Simulation summary

the reaction SiH3N(CH3)2* → SiH2N(CH3)2* + H* on Co/Si-terminated CoSi2(110) | RPBE//rev-vdW-DF2 (remark: not checked against measurements; an adsorbed state has a lower form, perhaps behind a barrier) | reaction energy for separately adsorbed reactants and products: -0.63 eV
bare, unpassivated (101) surface of the anatase polymorph of TiO2, surface Ti atom (bonded to 5 O, and to Cl of the adsorbate; 0.6 Å below the adsorbate-free surface's top heavy atom) beside reacted SiCl4 (split into Cl3Si (on O and Ti) and Cl (on Ti)), coverage 0.86 per nm² | r2SCAN on r2SCAN+rVV10 geometries (remark: other products may be lower) | Bader charge on Ti in the ground state: 2.28 e | net Bader charge of the core-ionized titanium atom, core-hole charge included: 2.05 e
polar Pca2₁ phase of ZrO2 with 6.25 cat.% Ca and compensating vacancies on 3.12% of O sites, clamped to the polar phase's (001) plane at +2% biaxial strain, in its own lowest orientation, one quasi-random Zr30Ca2O62 cell | r2SCAN+rVV10 | V/N_cation: 34.79 Å³ | average in-plane stress (positive = tensile, negative = compressive): 4.3 GPa
bare wurtzite ZnO(10-10), ordered monolayer of the phosphonic acid C11H26NO3P (R-PO(OH)2 → RPO3H* + H*, R = 11-aminoundecyl, H* on a surface anion), 2.39 molecules per nm², 2 per cell | BEEF-vdW on rev-vdW-DF2 geometries (remark: this kind of calculation missed its lab check; such changes were mostly too negative; protons moved, so the layer isn't quite the equation's product) | coating-induced vacuum level shift without band bending: 0.02 eV
elementary step CH3OH* → CH3* + OH* on the Ru(0001) surface precovered by cyclohexa-1,3-diene (1.9 per nm²), 1.59 nm² cell, chd: 1,3-cyclohexadiene | rev-vdW-DF2 (remark: this method missed its lab check on clean surfaces' barriers; a structure isn't fully relaxed) | activation barrier relative to the adsorbed reactant: 1.54 eV | reverse activation barrier from the separately adsorbed products: 2.43 eV | saddle-point energy with respect to the gaseous reactant: 0.87 eV
beta-Si3N4, boron atom occupying a silicon lattice site adjacent to a silicon antisite on the nitrogen site (BSi–SiN), on the N site with 3 Si neighbours at a mean 1.73 Å, net spin 0 μB at charge +2 and 1 μB at charge +1 | HSE06 (remark: such energies were too low in their lab check) | photon energy of vertical emission on electron capture at charge +2, if radiative: 2.64 eV | Franck-Condon photoionization energy for electron release from charge +1: 5.51 eV | classical (Franck-Condon) emission energy for radiative hole capture at charge +1: 0.26 eV | vertical absorption energy for exciting a valence band electron to the defect at charge +2: 3.13 eV
monoclinic ZrO2 (P21/c), Y on Zr's site, charge +1, spin 1, about C1 symmetry, nucleus: Zr with 7 O at 2.09 to 2.17 Å, 2.17 Å from the atom with the most spin | r2SCAN on HSE06 geometries (remark: a lower, rearranged state exists; the sign means little, as η is near 1) | ⁹¹Zr quadrupole coupling constant CQ: 21.2 MHz
hydroxylated monoclinic HfO2(-111), with 2.3 terminal OH and 2.3 bridging OH per nm², band of the O-H stretch of OH bonded to Hf (one mode per cell) at the reacting site before the step O-H* + SiCl4 → O-SiCl3* + HCl, 1.3 nm² cell | PBEsol | d_avg of the bonds involved in the stretching mode: 0.972 angstrom
W (Pm-3n), dissolved Li | r2SCAN (remark: this method missed its lab check on differences between solutes) | equilibrium activation enthalpy of vacancy-assisted diffusion, with its most stable site as the zero of energy: 6.22 eV
amorphous phase of Y2Si2O7, one H2 molecule, at one cell's lowest site, centred 2.5 Å from the nearest atom of the undisturbed glass, closest contact H to O 2.17 Å, at rest | r2SCAN+rVV10 (remark: a learned potential made the glass) | net charge of the molecule from Bader analysis: -0.01 e | bond length of the molecule: 0.760 angstrom | largest atomic displacement u_max (glass atoms only): 0.05 angstrom | glass strain energy: 0.02 eV
isolated slab with 6 metal-atom layers built from bulk P21/c HfO2 in the (001) orientation, 2×1 cell, bare, doped with 1 Al for Hf and 1 F for O per 53 Å² cell, dopants in the middle layers | PBEsol on r2SCAN+rVV10 geometries (remark: not checked against measurements) | E_sol per Al (corundum + HF → monoclinic HfO2 + H2O): 0.277 eV per Al | absolute change in vacuum-level offset upon doping: 0.01 eV
gaseous Ru(CO)3(NH3), name: amminetricarbonylruthenium | binary-encounter-Bethe (BEB) theory on G0W0 levels//ωB97X-D3(BJ) (remark: not checked against measurements) | total electron impact ionisation cross-section at 8 eV: 0.190 Å² | total electron impact ionisation cross-section at 10 eV: 1.25 Å² | total electron impact ionisation cross-section at 12 eV: 2.39 Å² | total electron impact ionisation cross-section at 15 eV: 3.97 Å² | total electron impact ionisation cross-section at 20 eV: 7.72 Å² | total electron impact ionisation cross-section at 30 eV: 13.4 Å²
(101) surface of α-cristobalite SiO2 with a single-silanol density of 4.9 nm⁻², Sb atom (in C5H14OSbSiTe; bonded to O and Te, and to O of the surface) of the adsorbed product of the step O-Sb(OEt)2* + Te(SiMe3)2 → O-Sb(OEt)(Te(SiMe3))* + SiMe3(OEt) (earlier: Sb(OEt)3 binds at O-H and loses OEt as EtOH), coverage 0.61 per nm² | PBEsol ΔSCF on r2SCAN+rVV10 geometries (remark: its lab check passed, but had no case like this; its calibration, in a metal, may not carry over; the product may have lower forms; less sure, as electrons probably drifted into a level that the hole pulls down) | EB(Sb 3d5/2) (adsorbate-free surface E_vac = 0, calibrated to one experimental line): 535.68 eV
O interstitial (O_i) near the interface, m-HfO2(001) on a-SiO2, 0.1 Å into the monoclinic HfO2 from interface 1, bonded to 1 O at charge +2, bonded to 2 Si at charge -2 | HISS (remark: one site in one model; includes a wider rearrangement of the stack; the defect moves or rebonds away from this site; not converged with the cell's size; its depth differs with its charge; the same calculation in HSE06 missed its lab check) | U_eff (q = +1): -1.31 eV | U_eff (q = 0): 0.59 eV | U_eff (q = -1): 0.31 eV
rutile SnO2(110) bearing terminal and bridging OH at 4.7 and 4.7 nm⁻² respectively, Sn atom (in C2H8NOSn; bonded to O and N, and to 3 O of the surface) of the adsorbed product of the step (O)2Sn(NMe2)2* + H2O → (O)2Sn(NMe2)(OH)* + HNMe2 (earlier: Sn(NMe2)4 binds at O-H and loses NMe2 as HNMe2, then the grafted group loses NMe2 as HNMe2 to another O-H), coverage 0.78 per nm² | HSE06 ΔSCF on r2SCAN+rVV10 geometries (remark: its lab check passed, but had no case like this; one NMe2 had taken a further hydrogen beforehand, which the equation doesn't show; the product may have lower forms) | Sn 3d5/2 relative binding energy (substrate line set to zero): 0.43 eV
amorphous In-Zn oxide (In:Zn = 2:1), O atom (bonded to 3 In at 2.11 to 2.13 Å), defect-free, quenched sample 8 | r2SCAN (remark: such values missed their lab check; a learned potential made the glass) | ¹⁷O NMR quadrupolar coupling parameter C_Q: 3.09 MHz | ηQ: 0.80
amorphous Ga2O3, one Kr atom, at one cell's lowest site, centred 2.38 Å from the nearest atom of the undisturbed glass, closest contact Kr to O 2.68 Å | PBE0-D3(BJ) on r2SCAN+rVV10 geometries (remark: not checked against measurements; a learned potential made the glass) | dissolution energy (referenced to the free gas, negative if favorable): 1.25 eV
short-circuited stack of SrO-ended SrRuO3(001) bottom electrode, tetragonal P4mm PbTiO3 (001) film and SrO-ended SrVO3(001) top electrode, 17 cation planes thick, ending in TiO2, cubic perovskite SrRuO3 and cubic perovskite SrVO3 strained to fit the film, abrupt single-domain model, polarized away from the top interface, reached by spontaneous reversal from the opposite polarity | LDA on r2SCAN+rVV10 geometries (remark: the same calculation in HSE06 missed its lab check; carriers spilled into the film in r2SCAN+rVV10, so barriers and fields reflect a pinned band edge, not the interface) | electron injection barrier at the electrode from which the polarization points away: 0.77 eV | electron SBH at the interface on the head side of the polarization vector: -0.26 eV | depth of the valence-band maximum below the electrode Fermi level (P away from the interface): 0.79 eV | EF − EV at the interface that the polarisation points towards: 1.82 eV
Hf/Cu(111) (single adatom, B step, triangular microfacet) | transition-state theory on PBEsol with r2SCAN+rVV10's prefactor (remark: the same calculation in r2SCAN+rVV10 missed its lab check on barriers; the adatom is metastable, as it's lower once it enters or rearranges the surface; only a scale, as the barrier is under 3 kT) | per-path rate constant for adatom hopping on the terrace at 25 °C: 1.8e+11 s⁻¹ | per-path rate constant for adatom hopping on the terrace at 100 °C: 2.8e+11 s⁻¹ | per-path rate constant for adatom hopping on the terrace at 250 °C: 4.6e+11 s⁻¹ | per-path rate constant for adatom hopping on the terrace at 400 °C: 6.1e+11 s⁻¹
cubic diamond (C), substitutional cadmium impurity (CdC), net spin 2 μB at charge 0 and 1 μB at charge -1 | r2SCAN (remark: such values missed their lab check) | structural relaxation energy of the q = 0 state from the atomic positions of the q = -1 state: 0.09 eV | electron–phonon coupling strength (Huang–Rhys factor) in charge state 0, from the geometry of charge state -1: 1.6 | accepting-mode phonon energy ħΩ for charge state 0, along the 0/-1 configuration coordinate: 54 meV | structural relaxation energy of the q = -1 state from the atomic positions of the q = 0 state: 0.08 eV | electron–phonon coupling strength (Huang–Rhys factor) in charge state -1, from the geometry of charge state 0: 1.5 | accepting-mode phonon energy ħΩ for charge state -1, along the 0/-1 configuration coordinate: 54 meV
reaction W((CH3)3CN)2(N(CH3)2)2* → W(CH3C(CH2)(CH3)N)((CH3)3CN)(N(CH3)2)2* + H* on Si-terminated tetragonal WSi2(112) | rev-vdW-DF2 | Bader charge on the adsorbate in the transition state (net): -1.40 e
gaseous Bi(OMe)2, name: dimethoxobismuth | binary-encounter-Bethe (BEB) theory on G0W0 levels//ωB97X-D3(BJ) (remark: not checked against measurements) | kiz (Maxwellian, Te = 2 eV): 6.5e-16 m³/s | kiz (Maxwellian, Te = 3 eV): 4.2e-15 m³/s | kiz (Maxwellian, Te = 5 eV): 2.3e-14 m³/s | kiz (Maxwellian, Te = 10 eV): 1.1e-13 m³/s
Cl interstitial in an electrode/dielectric/electrode stack of (001)-oriented monoclinic HfO2 between Ti3AlC(001), 1.9 Å from the electrode's outer plane at interface 1, 7.5×10¹³ per cm² | PBEsol (remark: one site in one model; not checked against measurements) | formation energy at the metal gate Fermi level, chemical potential from Cl2 molecules: -1.43 eV
the gas-phase reaction RuCl3 + NH3 → RuCl2(NH2) + HCl | CCSD(T)//PBE0-D3(BJ) (remark: not checked against measurements; a ground state's spin is unsure; the program warned about an electronic state) | ΔH_rxn at 298 K: 28.0 kJ mol⁻¹
AlF3 adsorbed on Al-terminated NiAl(100) | detailed balance with unit sticking on r2SCAN+rVV10//rev-vdW-DF2 (remark: the same calculation in rev-vdW-DF2 missed its lab check on binding energies) | common logarithm of the desorption rate coefficient k_des in s⁻¹ at 200 °C: -15.8 | common logarithm of the desorption rate coefficient k_des in s⁻¹ at 300 °C: -10.1 | common logarithm of the desorption rate coefficient k_des in s⁻¹ at 400 °C: -6.2
Ga vacancy near the interface of a HfO2 layer on a GaAs(110) substrate, 1.1 Å into the GaAs from interface 2, the lower (110) face of GaAs against HfO2, at a site bonded to 3 As + 1 O | HSE06 (remark: one site in one model; the defect moves or rebonds away from this site) | net spin magnetic moment in charge state 0: 1 μ_B | shortest distance between neighbouring atoms across the vacancy, O-As, charge state 0: 3.34 angstrom | Hirshfeld spin population of the most spin-polarized atom, As, charge state 0: 0.54 μ_B
amorphous SiC:H dielectric whose H atomic fraction is 42% (represented by Si40C44H60), reaction Si-C + HCl → Si-Cl + H-C of one molecule with one Si-C bond, at one 1.92 Å bond picked as typical, with the attacked Si bonded to 4 C, and the leaving C to 2 H and 2 Si at angles of 103°, 109° and 120° to the bond | r2SCAN+rVV10 (remark: the glass is a bond-switching model) | ZPE correction to the energy of the unreacted molecule next to the bond (relative to the free gas and bare glass): 0.09 eV | change in zero-point energy from the isolated gas molecule and empty glass to the transition state: 0.02 eV | ZPE correction to the reaction energy (from the gas-phase molecule and pristine glass): 0.20 eV
Si2CN4 (Aea2, orthorhombic), beryllium atom occupying a carbon lattice site (BeC), with chemical potentials relative to the elements of -2.6 eV for Be and 0 eV for C | r2SCAN with HSE06 band edges (remark: the host itself is unstable; the chemical potentials are unsure; not converged with the cell's size; not checked against measurements) | defect formation energy at the valence band maximum (q = +1): 4.60 eV | defect formation energy at the valence band maximum (q = 0): 5.39 eV | defect formation energy at the valence band maximum (q = -1): 7.55 eV | defect formation energy at the valence band maximum (q = -2): 10.68 eV | formation energy for EF in the middle of the band gap: 4.66 eV
an O vacancy near the interface of amorphous Al2O3 on ZnO(11-20), 5.6 Å into the ZnO from interface 2, at a site bonded to 4 Zn | r2SCAN (remark: one site in one model; shallow levels aren't counted) | energetically favoured charge state with EF at the top of the ZnO valence band: 2 e | most stable defect charge when the Fermi energy is at the bottom of the ZnO conduction band: 0.00 e
amorphous oxide of In and Ga in the atomic ratio 1:2, Ga atom (neighbours O at 1.91, 1.93, 1.94, 2.03, 2.09 and 2.20 Å; nearest metal Ga at 2.78 Å; 3.76 Å from the defect) at an O vacancy (charge +2; the missing O was bonded to 3 Ga; nearest metals Ga at 1.9 Å, Ga at 2.2 Å, Ga at 2.6 Å, In at 2.8 Å and Ga at 3.1 Å) | LAK on r2SCAN geometries (remark: such values missed their lab check; a learned potential made the glass; includes a lasting rearrangement of the glass) | C_Q(⁷¹Ga): -18.6 MHz | ηQ: 0.63
ZrN (Fm-3m, cubic), lanthanum diffusion via vacancies, on Zr's site, paired with a vacancy of Zr | RPBE on r2SCAN geometries (remark: the same calculation in r2SCAN missed its lab check) | diffusion activation energy at constant vacancy concentration: 3.86 eV
amorphous In-Ga-Zn oxide (In:Ga:Zn = 1:2:1), O atom (bonded to 1 In and 2 Ga; 3.02 Å from the defect) at an O vacancy holding one H (charge -1; as H on metal; the missing O was bonded to 2 Ga and 1 Zn; nearest metals Ga at 1.4 Å, Ga at 2.1 Å, Zn at 2.6 Å, Ga at 2.9 Å and Ga at 3.1 Å) | LAK on r2SCAN geometries (remark: such values missed their lab check; a learned potential made the glass; it may ionize in a larger cell; metals trap two of the electrons, and in HSE06 such forms are almost never as stable as charge +1) | ¹⁷O NMR quadrupolar coupling parameter C_Q: 3.51 MHz